Simulation summary

Compound  Symmetry  System  Theory  Remark  Result
clean (100) surface of TiN  -  Al atom (in CH3Al; bonded to C, and to N of the surface) of the adsorbed product of the step AlMe2* → AlMe* + Me* (earlier: AlMe3 monomer dissociates at its bond to Me), at a coverage of 0.86/nm²  PBEsol ΔSCF on r2SCAN+rVV10 geometries  its lab check passed, but had no case like this; the program warned about the relaxation's electronic state; its calibration, in a metal, may not carry over; the product may have lower forms  E$_{B}$(Al 2p3/2) (E$_{F}$ = 0, calibrated to one experimental line) 72.43 eV
Ru(0001) (clean)  -  band of the rock of CH3 bonded to Si (the higher in wavenumber of 2 such; one mode per cell) at the reacting site after the step SiMe3* → SiMe2* + Me* (earlier: SiMe3(NMe2) dissociates at its bond to NMe2), 1.0 nm² supercell  r2SCAN+rVV10  such values missed their lab check in r2SCAN+rVV10; the product may have lower forms  wave number (harmonic) 829 cm^-1; harmonic frequency of the deuterated isotopologue (D replacing H) 677 cm^-1
OsAl  Pm-3m, no. 221  interstitial helium, preferred site, He with 2 Os and 4 Al as neighbors, referenced to gas-phase He  RPBE on rescaled r2SCAN geometries  not checked against measurements  dissolution energy neglecting zero-point vibrations 4.99 eV; energy of solution corrected for zero-point vibrations using r2SCAN frequencies 5.08 eV
tetragonal SrTiO3  I4/mcm  Os on Ti's site, charge 0, spin 1, about C1 symmetry, nucleus: Os with 6 O at 1.93 to 2.00 Å, part of the defect and with the most spin  DFT-HSE06  transition-metal guests' couplings missed their lab check; much of the isotropic part may be the PAW potential's error; the PAW potential made test molecules' isotropic parts too large; some of the distortion may be the host's own; the orbital term is left out, and may be large; the isotropic part lacks core polarization; in a test radical the isotropic part was over 25% off the all-electron value  A$_{iso}$(¹⁸⁹Os) -332 MHz
amorphous gallium zinc oxide with an atomic Ga:Zn ratio of 1:2  -  O atom (bonded to 1 Ga and 3 Zn; 2.77 Å from the defect) at an O vacancy holding two H (charge 0; as two H on metals; the missing O was bonded to 2 Ga and 1 Zn; nearest metals Zn at 1.7 Å, Ga at 2.3 Å, Ga at 2.3 Å, Zn at 3.4 Å and Ga at 3.4 Å)  DFT-r2SCAN  such values missed their lab check; a learned potential made the glass  C_Q(¹⁷O) -2.49 MHz; EFG asymmetry parameter η 0.32
aluminium nitride  -  oxygen-zirconium pair (O$_\text{N}$–Zr$_\text{Al}$), charge -1, spin 1/2, about Cs symmetry, nucleus: Al with 4 N at 1.85 to 1.89 Å, 3.32 Å from the atom with the most spin, mean of 2 alike  DD-PBE0 on HSE06 geometries  -  ²⁷Al nuclear quadrupole coupling constant (NQCC) -2.46 MHz; Voronoi spin population of the atom 0.006 electrons
InN(0001)-(2×2)-In_ad, clean surface  -  neutral Sb atom on N's site, surface cell area 1.30 nm²  RPBE//r2SCAN+rVV10  r2SCAN+rVV10 missed its lab check; includes a rearrangement of the surface; its electronic state is in doubt  ΔE$_{seg}$(L6→L2), negative for favourable segregation -2.10 eV; E$_{seg}$(6→4), negative = favourable -0.57 eV
amorphous In-Ga-Zn oxide (In:Ga:Zn = 3:1:1)  -  O atom (bonded to 3 In; 2.98 Å from the defect) at an O vacancy holding two H (charge +2; as one H on metal and a hydroxyl; the missing O was bonded to 4 In; nearest metals In at 2.1 Å, In at 2.5 Å, In at 2.6 Å, In at 3.1 Å and In at 3.7 Å)  HSE06 on r2SCAN geometries  such values missed their lab check; a learned potential made the glass  C_Q(¹⁷O) 5.84 MHz